Calculated properties

| Compound | Case | Functional | Remark | Result |
|---|---|---|---|---|
| Si(100)-(2×1) with one OH and one H coadsorbed on each dimer in a non-alternating arrangement along the row | C atom (in a molecule with no bond to the surface; bonded to H, O and C) of intact adsorbed benzaldehyde, surface coverage 0.85 nm⁻² | r2SCAN+rVV10 | the surface is metastable, as it has a lower form; at best metastable, as a reacted form is lower | bond length C-H 1.10 Å; bond length C-O 1.23 Å; bond length C-C 1.45 Å; height above the adsorbate-free surface's top heavy atom 1.5 Å |
| pristine monoclinic HfO2(-111) | C atom (in C3H9OSi; bonded to 3 H and Si; C-Si 1.86 Å; one of 2 alike) of reacted SiMe3(OH) (split into C3H9OSi (on Hf) and H (on O)), surface coverage 0.76 nm⁻² | r2SCAN+rVV10 | other products may be lower | bond length C-H 1.09 Å; height above the adsorbate-free surface's top heavy atom 2.8 Å |
| adsorbate-free Cu (111) facet | C atom (in a molecule with no bond to the surface; bonded to H and 2 C; one of 6 alike) of intact adsorbed benzene, surface coverage 1.14 nm⁻² | r2SCAN+rVV10 | - | bond length C-H 1.08 Å; bond length C-C 1.40 Å; height above the adsorbate-free surface's top heavy atom 2.7 Å |
| bare Cu2O(111) | C atom (in CH3; bonded to 3 H, and to O of the surface) of reacted AlMe2(OiPr) (split into C4H10AlO (on Cu and O) and CH3 (on O)), coverage 0.81 per nm² | r2SCAN+rVV10 | another termination may be more stable; the surface is metastable, as it has a lower form; includes a rearrangement of the slab; other products may be lower | bond length C-H 1.09 Å; bond length C-O (to the surface) 1.43 Å; height above the adsorbate-free surface's top heavy atom 2.1 Å |